Simulation summary

At the r²SCAN0 level, the neutral Mg self-interstitial in CdMgS₂ (P3m1) (32 atoms per supercell) (remark: doubtful) shows a theoretical largest eigenvalue gap in the neighborhood of the Fermi level of 2.097 eV.
According to r2SCAN, Mn substituting for Ta in TaTe4 (C2/c) (1 in 6) (remark: doubtful: it includes the strain energy of another functional's geometry) has a substitution energy of 1.11 eV.
At the OFR2 level, neutral antisite Al on the Ti sublattice in Al₃NiIr₂Ti₃ (P6̄2m) (relative to the pure elements, supercell of 27 atoms) (remark: doubtful: it includes the strain energy of another functional's geometry) shows a formation enthalpy of 0.58 eV.
At the r²SCAN+SOC level, the (100) surface plane of IrRuBaGe₂ (I4̄m2) (4.3 Å slab) (remark: doubtful) shows an electronic DOS in a window of about ±0.2 eV centered on the Fermi energy of 0.786 states/eV per atom.
According to LAK, Ga₃Al₅P₂Sb₆ (Pm) (remark: doubtful: it includes the strain energy of another functional's geometry) has an enthalpy of formation of -0.28 eV atom⁻¹.
At the rVV10 level, a freestanding sheet of Mo₂W₃S₅Se₅ (Cm) (thickness 1 layer) shows a hole effective mass (harmonic mean over directions) of 0.523 m_e.
At the LDA level, the (112̄0) surface plane of ZnHgO₂ (R3̄m) (6.4 Å slab) shows an ionisation energy of 6.09 eV.
According to r²SCAN+rVV10, Al on the Nb site (next to 6 S) in Pt₃Nb₂S₆Se₄ (P3m1) (1-in-6 replacement) has a length of lattice vector a of 3.555 Å, a c-axis length of 27.96 Å, a mean dopant-site bond length (CN = 6) of 2.431 Å and a volume change per atom of -0.036 %.
According to r²SCAN+rVV10, neutral antisite Cu on the Pt sublattice in Al₈CuPtRh₂ (C222) (48 atoms per supercell) has an electronic DOS in a window of about ±0.4 eV centered on the Fermi energy of 0.379 states/eV per atom.
At the PBEsol level, CaBa₅ (P6̄2m) shows a cell volume per atom of 54.4 A^3/atom.
According to WC, VLiF₄ (Cmmm) (remark: without LO-TO splitting) has a highest-frequency Γ mode without LO–TO splitting of 557 cm-1.
At the rVV10 level, the (101̄0) surface plane of ZnCoZr (P6̄2m) (11.7 Å slab) shows a workfunction of 3.96 eV.